First-principles data

compound & system & theory & remark & result \\
\hline
InGaZnO$_{4}$ (amorphous, quench rate = 3 K/ps) & O atom (bonded to 1 In and 2 Ga; 3.16 Å from the defect) at an O vacancy (charge +2; the missing O was bonded to 1 In, 1 Ga and 1 Zn; nearest metals Ga at 2.2 Å, In at 2.3 Å, Zn at 2.3 Å, Zn at 2.7 Å and Zn at 3.2 Å) & LAK on r2SCAN geometries & such values missed their lab check; a learned potential made the glass & quadrupole coupling C_Q of ¹⁷O 4.55 MHz \\
non-crystalline Ga-Zn oxide of metal composition Ga:Zn = 1:2 & O atom (bonded to 2 Ga and 2 Zn; 2.52 Å from the defect) at an O vacancy holding one H (charge -1; as H on metal; the missing O was bonded to 1 Ga and 3 Zn; nearest metals Zn at 1.5 Å, Zn at 1.6 Å, Zn at 1.8 Å, Zn at 2.0 Å and Zn at 3.3 Å) & HSE06 on r2SCAN geometries & such values missed their lab check; a learned potential made the glass; metals trap two of the electrons, and in HSE06 such forms are almost never as stable as charge +1 & quadrupole coupling C_Q of ¹⁷O -2.94 MHz \\
a-In–Ga–Zn–O with cation ratio In:Ga:Zn = 1:3:2 & O atom (bonded to 1 In and 2 Ga at 1.86 to 2.24 Å), undefected host, quenched structure no. 7 & r²SCAN & such values missed their lab check; a learned potential made the glass & quadrupole coupling C_Q of ¹⁷O 6.20 MHz; field-gradient asymmetry η 0.30 \\
a-In–Ga–Zn–O with cation ratio In:Ga:Zn = 5:1:3 & O atom (bonded to 3 In and 1 Zn; 3.23 Å from the defect) at interstitial H (charge -1; as H on metal; nearest metals In at 1.8 Å, Zn at 1.9 Å, In at 2.7 Å, Zn at 2.8 Å and Zn at 3.6 Å) & r²SCAN & such values missed their lab check; a learned potential made the glass; usually not the lowest form at this charge & quadrupole coupling C_Q of ¹⁷O 1.71 MHz; field-gradient asymmetry η 0.69 \\